Simulation summary

Crystal; System; Functional; Remark; BDE(0 K) [eV]
the gas-phase dissociation HfCl4(py) → HfCl3(py) + Cl; py: pyridine; PBE0-D3(BJ)//ωB97X-D3(BJ); not checked against measurements; 4.55
removal of one oxygen atom from an isolated SeOF molecule to leave SeF; -; ωB97M-V//ωB97X-D3(BJ); not checked against measurements; 4.26
the gas-phase dissociation NbCl4(NHMe) → NbCl3(NHMe) + Cl; -; B2GP-PLYP-D3(BJ)//ωB97X-D3(BJ); not checked against measurements; 3.15
removal of one hydrogen atom from an isolated SnH3Cl molecule to leave SnH2Cl; -; CCSD(T)//ωB97X-D3(BJ); not checked against measurements; 3.17
gas-phase dissociation dmp → (CH3)2NCH2CHCH2 + H; parent molecule: 3-dimethylaminopropyl radical; r2SCAN-D4//ωB97X-D3(BJ); not checked against measurements; 1.60
the gas-phase dissociation CrO2Cl(NH2) → CrOCl(NH2) + O; -; CCSD(T)//ωB97X-D3(BJ); "not checked against measurements; some of this molecule's thresholds have a large triples correction"; 4.99
gas-phase dissociation SnH2(OMe2) → SnH(OMe2) + H; -; CCSD(T)//ωB97X-D3(BJ); not checked against measurements; 2.76
the gas-phase dissociation SiFClBr → SiClBr + F; -; B2GP-PLYP-D3(BJ)//ωB97X-D3(BJ); not checked against measurements; 4.65